Simulation summary

1. polar orthorhombic HfO2 (space group Pca2_1, no. 29), pair made of tantalum at the hafnium position and yttrium at the hafnium position (Ta_Hf–Y_Hf), charge-state-specific ground-state geometry: r2SCAN (remark: not checked against measurements) minimum principal component of the elastic dipole tensor for q = 0 (positive = expansive) 3.1 eV, middle principal value of the elastic dipole tensor Pij at q = 0 (positive = expands the crystal) 4.6 eV, highest principal component of the elastic dipole tensor, P_max (charge state 0, positive for expansion of the host) 8.7 eV